| crystal | symmetry | system | theory | remark | result |
|---|---|---|---|---|---|
| fluorinated alpha-Al₂O₃(0001), 10.2 F/nm² | - | reaction Al* + 3 F* + HBr(g) → Al vacancy + AlF2Br(g) + HF(g) at a top Al atom (originally bonded to 3 F and 3 O), in a rebuilt form of the surface, 1.37 nm² cell | rev-vdW-DF2//r2SCAN+rVV10 | r2SCAN+rVV10 missed its lab check on which materials etch; the starting site has a lower form; the surface has many rebuilt forms, and lower ones may exist | total reaction energy per atom removed 4.27 eV |
| hexagonal zirconium monotelluride | P-6m2, #187 | r2SCAN structure | r2SCAN + Boltzmann transport with a constant mean free path | this method missed its lab check; its Fermi surface is small, so slight doping could change this greatly | Hall carrier density at 295 K from the absolute value of the average Hall coefficient 0.0604 ×10²² cm⁻³; 295 K Hall mobility per nm of MFP 6.61 cm2/V·s |
| diamond cubic silicon | - | complex formed by interstitial silicon and substitutional indium, charge 0, spin 1/2, about Cs symmetry, nucleus: In with 5 Si at 2.44 to 2.79 Å, part of the defect, 2.52 Å from the atom with the most spin | HSE06 | probably depends on the cell's size | site spin magnetisation (Voronoi-cell integration) 0.034 electrons; l = 0 projected spin population in the atom's PAW sphere 0.002 electrons; net p-electron spin within the atom's projector augmented-wave sphere 0.028 electrons; atomic d spin population ρd (PAW sphere) 0.004 electrons |
| β-silicon nitride | - | Arᵢ migration, path: the lowest for long-range travel along one line, charge 0 | r2SCAN | not checked against measurements | Em 0.05 eV; ΔVm (> 0 if the migration barrier rises under compression) -0.1 Å3; dE_m/dε for in-plane biaxial strain, (001) plane (ε > 0 in tension) -6 meV/%; strain coefficient of the migration energy under uniaxial tension along [100] -2 meV/% |
| (0001) plane of low quartz (α-SiO₂) with a silanol number of 9.7 OH/nm² (all geminal) | - | ordered monolayer of the aminosilane C10H17NSi (O-H* + R-SiMe2(NMe2) → O-SiMe2R* + HNMe2, R = phenyl) | BEEF-vdW on rev-vdW-DF2 geometries | not checked against measurements; a small difference, which magnifies errors; at one density or more, includes a rearrangement of the surface | differential reaction energy per molecule from 2.44 to 3.25 molecules/nm² (negative = favorable) 2.4 eV |
| amorphous In-Ga-Zn-O (In:Ga:Zn = 2:2:1) | - | Ga atom (bonded to 5 O; 3.16 Å from the defect) at interstitial H (charge +1; as a hydroxyl; nearest metals Ga at 2.4 Å, Ga at 2.4 Å, In at 2.9 Å, In at 3.1 Å and Ga at 3.1 Å) | LAK on r2SCAN geometries | such values missed their lab check; a learned potential made the glass | C_Q (e²qQ/h) of ⁷¹Ga 8.9 MHz |
| tetragonal Rh2 Si2 Y1 | I4/mmm, #139 | - | LAK | not checked against measurements | G/A (ballistic) across (001) 0.582 ×10¹⁵ S/m²; G/A (ballistic) across (100) 0.416 ×10¹⁵ S/m²; G/A (ballistic) across (110) 0.406 ×10¹⁵ S/m²; G/A (ballistic) across (101) 0.440 ×10¹⁵ S/m²; G/A (ballistic) across (111) 0.428 ×10¹⁵ S/m²; average Sharvin conductance per unit area over all plane orientations 0.474 ×10¹⁵ S/m² |
| bare TiSi₂ (C54) (001) | - | reaction Ru(tmm)(CO)3 → Ru(CO)3* + tmm* (Ru(tmm)(CO)3 = tricarbonyl(trimethylenemethane)ruthenium) at a full inhibitor layer of pyridine (bound by pyridine → C5H4N* + H*; 3.8 per nm²), less one molecule per cell,, 1.57 nm² cell, gas at 10 Pa | transition-state theory on r2SCAN+rVV10 | not checked against measurements; an upper limit; from a constrained structure, not a true saddle; the inhibitors move aside, over an unknown barrier; the slab has a lower form; the true top may be higher; with estimated vibrations | Arrhenius activation energy for reaction from the adsorbed state (250 °C) 1.95 eV; base-10 logarithm of the Arrhenius A factor for reaction from the adsorbed precursor state in s⁻¹ at 250 °C 11.4; decadic logarithm of the rate coefficient in s⁻¹ for reaction out of the adsorbed state at 250 °C -7.3; log10 of the reaction probability per surface collision at 250 °C -19.7 |